Computed values

With SG4, we obtain for BeCd$_{3}$S$_{2}$Te$_{2}$ [No. 160] (remark: doubtful: the gap is so narrow that the bands may be crossed or inverted) a calculated band gap of 0.12 eV.
Calculations on FeSn (iron monostannide) [No. 191] (on the lattice of FeGe) with PBEsol yield a net magnetic moment of 0.58 μB per atom.
Calculations on HfNb$_{2}$Si$_{3}$Ge$_{3}$ [No. 5] with SevenNet-l3i5 (machine-learned potential) yield a bulk modulus of 132 GPa.
With r2SCAN, we obtain for L10 NiFe [No. 123] a net magnetic moment of 1.76 μB per atom. Experiment gives Fe0.5Ni0.5 (alloy, Fm-3m) a saturation moment per atom of 1.56 μB (single crystal, 300 K, disordered, volume magnetization).
Calculations on Ti3AsO2 [P-3m1] with PBEsol yield a volume of 11.6 Å³ per atom.
Calculations on Fe$_{3}$Ni [No. 65] with PBEsol+DMFT yield a largest lasting moment of a d shell in the paramagnet of 1.885 μB and a largest instantaneous moment of a d shell of 2.393 μB.
With r2SCAN, we obtain for In$_{5}$N$_{3}$As$_{2}$ [No. 139] (remark: doubtful: the k-mesh, or the interpolation on it, may be too coarse) a density of states within about 0.2 eV of the Fermi level of 0.390 states/eV per atom.
With r2SCAN, we obtain for hcp aluminum an elastic Debye temperature of 435.8 K. Measurements on Al (fcc, Fm-3m) find a Debye temperature of 428 K.
Calculations on Eu$_{2}$O$_{2}$S [No. 164] with PBEsol yield a volume of 17.0 Å³ per atom.
With SevenNet-l3i5+D3(BJ) (machine-learned potential), we obtain for cubic perovskite barium metasilicate (remark: without LO-TO splitting) a highest zone-center phonon frequency of 496 cm⁻¹.
Calculations on RuO2 [C2/m] with MS0 yield a density of states within about 0.2 eV of the Fermi level of 0.484 states/eV per atom.
Calculations on NbS$_{2}$ (niobium disulfide) [No. 194] (-3% uniaxial strain along [11-20]) with r²SCAN+D3(BJ) yield a mean transverse strain of 0.637 %.
Calculations on Ti$_{5}$Co$_{4}$Cu [No. 123] with v2-sregTM yield a density of states within about 0.2 eV of the Fermi level of 0.850 states/eV per atom, a spin polarisation near the Fermi level of 46.44 % and a largest spin moment on one atom of 1.037 μB.
With HSE06, we obtain for zinc blende beryllium selenide (-3% biaxial strain in the (111) plane, other dimensions held) a calculated band gap of 3.23 eV. When unstrained BeSe (F-43m) is measured, the band gap is 4.2 eV.
Calculations on Al$_{3}$B$_{3}$N$_{4}$As$_{2}$ [No. 38] with vdW-DF-cx yield a density of states within about 0.4 eV of the Fermi level of 0.145 states/eV per atom.
Calculations on Nb$_{2}$SiC [No. 194] (-1% biaxial strain in the (0001) plane) with WC yield a density of states within about 0.2 eV of the Fermi level of 0.362 states/eV per atom.